Calculated properties

crystal & symmetry & case & theory & remark & result \\
\hline
aluminium nitride (AlN) & - & $\mathrm{C_{N}}$–$\mathrm{O_{N}}$ pair, charge -1, spin 1/2, about Cs symmetry, nucleus: Al with 4 N at 1.89 to 1.93 Å, 2.94 Å from the atom with the most spin & HSE06 hybrid DFT & this charge is never the stable one & ²⁷Al quadrupolar coupling constant -2.74 MHz; quadrupolar asymmetry parameter η$_{Q}$ 0.62; atomic spin population (Voronoi partitioning) 0.056 electrons; integrated s spin density inside the atomic PAW sphere -0.001 electrons; l = 1 component of the spin population in the atom's PAW sphere 0.004 electrons; d-orbital spin population in the atom's PAW sphere 0.006 electrons \\
thermal ALD cycle for NiAl on the Al-terminated (100) face of NiAl with Ni(CO)$_{4}$ in the first half-cycle and AlH$_{3}$(N(CH$_{3}$)$_{3}$) in the second & - & doses: 10 Pa for 2 s then 100 Pa for 10 s, with 5 s purges & a mean-field microkinetic model on r2SCAN+rVV10//rev-vdW-DF2 (worse than guessing on published processes) & this model missed its lab check; growth from the precursor alone may be false; the model has no sink for the precursor's carbon, so any that stays limits growth; saturation is unsure, as dense layers rebuild the surface; unlimited, CVD-like growth from an endless supply of gas, off the film's composition, with solid C favoured; the amount may depend on the film's assumed reach; the precursor alone deposits more if its residues can form a compound & net Al growth per cycle at 300 °C 230000 atoms/nm²; net Ni growth per cycle at 300 °C 170 atoms/nm² \\
clean (001) surface of monoclinic HfO$_{2}$ & - & ordered monolayer of the phosphonic acid C6H6F9O3P (R-PO(OH)2 → RPO3H* + H*, R = 1H,1H,2H,2H-perfluorohexyl, H* on a surface anion), Γ = 1.9 molecules nm⁻², 1/cell & rev-vdW-DF2 & this kind of calculation missed its lab check; protons moved, so the layer isn't quite the equation's product; includes a rearrangement of the surface & film thickness from the topmost atom of the uncoated substrate to the topmost atom of the monolayer, ignoring hydrogen 5.3 Å \\
dissociation of adsorbed SiH$_{4}$ into SiH$_{3}$* and H* on Si-terminated NbSi$_{2}$(10$\bar{1}$2) bearing 3.9 N(CH$_{3}$)$_{2}$ per nm² & - & 1.53 nm² surface supercell & r2SCAN+rVV10//rev-vdW-DF2 & not checked against measurements; the layer rearranges into a higher form than its reference, and a lower one may exist; it may split as it lands & reaction energy E$_{rxn}$, non-interacting separate adsorbates -0.65 eV \\
Rh(100): BH$_{2}$OC(CH$_{3}$)(CHC(CH$_{3}$)(O))* -> BHOC(CH$_{3}$)(CHC(CH$_{3}$)(O))* + H* & - & - & r2SCAN+rVV10//rev-vdW-DF2 & the same calculation in rev-vdW-DF2 missed its lab check & E$_{a}$,app (from the gas-phase reactant) -2.51 eV \\
gallium(III) nitride (GaN) & - & $\mathrm{Ru_{i}}$, in the q = 0 charge state & r2SCAN meta-GGA & such values missed their lab check, which had only other elements; the ground state's spin is unsure & initial-state Ga 2p core-level shift (CLS) in binding energy vs. pristine bulk, mean over 2 atoms 2.2 Å from the defect centre 0.18 eV; Ga 2p E$_{B}$(defective) − E$_{B}$(pristine) in the initial-state picture for an atom 2.5 Å from the defect centre -0.21 eV; Ga 2p E$_{B}$(defective) − E$_{B}$(pristine) in the initial-state picture for an atom 2.6 Å from the defect centre 0.09 eV; initial-state Ga 2p core-level shift (CLS) in binding energy vs. pristine bulk, mean over 2 atoms 2.7 Å from the defect centre -0.08 eV; Ga 2p E$_{B}$(defective) − E$_{B}$(pristine) in the initial-state picture for an atom 3.5 Å from the defect centre -0.23 eV; Ga 2p E$_{B}$(defective) − E$_{B}$(pristine) in the initial-state picture for an atom 3.7 Å from the defect centre 0.17 eV \\
amorphous In-Ga-O with In:Ga = 2:1 & - & O atom (bonded to 3 In; 3.07 Å from the defect) at an O vacancy (charge 0; the missing O was bonded to 1 In and 2 Ga; nearest metals In at 1.5 Å, Ga at 1.9 Å, In at 3.2 Å, Ga at 3.2 Å and Ga at 3.4 Å) & r2SCAN meta-GGA & such values missed their lab check; a learned potential made the glass; includes a lasting rearrangement of the glass & C_Q(¹⁷O) 4.41 MHz; η$_{Q}$ 0.22 \\
elemental silicon (Si) & - & $\mathrm{Pt_{Si}}$–$\mathrm{S_{Si}}$ pair, charge state -2, C1 symmetry & RPBE at r2SCAN's lattice & - & S–Si separation averaged over 2 neighbours of the defect's sulfur atom (64-site supercell, single-k-point sampling) 2.129 Å \\
amorphous In-Zn-O with In:Zn = 1:5 & - & In atom (bonded to 5 O; 3.07 Å from the defect) at interstitial H (charge -1; as H on metal; nearest metals Zn at 1.6 Å, Zn at 1.7 Å, Zn at 2.4 Å, Zn at 2.5 Å and In at 3.1 Å) & HSE06 on r2SCAN geometries & such values missed their lab check, which had only other elements; a learned potential made the glass; usually not the lowest form at this charge; the sign means little, as η is near 1 & QCC C_Q for In-115 -116 MHz \\
hafnium zirconate (HfZrO$_{4}$) & #7 & $\mathrm{Al_{Hf}}$, total magnetic moment 2 μB for q = +1 and 1 μB for q = 0 & HSE06 hybrid DFT & the same atoms are lower as another defect & total mass-weighted distortion ΔQ (+1/0) 3.95 amu^½ Å; maximum atomic displacement between charge states +1 and 0 0.47 Å \\
amorphous In-Zn-O with In:Zn = 2:1 & - & Zn atom (bonded to 4 O at 1.89 to 2.03 Å), non-defective cell, melt-quench realization 7 & HSE06 on r2SCAN geometries & such values missed their lab check; a learned potential made the glass & ⁶⁷Zn quadrupolar coupling constant C_Q -18.2 MHz \\
atomic N adsorbed on β-Si$_{3}$N$_{4}$(10$\bar{1}$0) with 4.5 NH$_{2}$ and 4.5 NH per nm² & - & coverage 0.76 per nm², reacted: N2H2 (with NH2 from the surface, on Si) & HSE06-D3//r2SCAN+rVV10 & not checked against measurements; other products may be lower & energy of reactive adsorption from the gas phase, negative for exothermic adsorption -2.59 eV \\